r²SCAN gives the (110) surface of BiMg4Al3Cr4S16 (P2/m) a surface energy of 0.63 J/m2.